First-principles data

| Crystal | Symmetry | Method | Computed energy gap [eV] |
|---|---|---|---|
| In3Ga5Al2P6As4 | C2, no. 5 | r²SCAN | 1.4 |